DFT results

| compound | symmetry | system | theory | remark | result |
|---|---|---|---|---|---|
| tetragonal Cd4BeSe5 | I-4, #82 | aluminum at the beryllium position | HSE | - | (1+/0) defect level above the top of the valence band 1.95 eV; donor ionization energy (1+/0) 0.02 eV |
| orthorhombic HfO2 | Pca2_1, #29 | pair made of scandium at the hafnium position and tantalum at the hafnium position | PBE0 | some electrons of Sc_Hf–Ta_Hf(-5) may be the host's own; Sc_Hf–Ta_Hf(-5) may not be converged; some electrons of Sc_Hf–Ta_Hf(-6) may be the host's own; Sc_Hf–Ta_Hf(-6) may not be converged | (5-/6-) defect level above the top of the valence band 6.28 eV |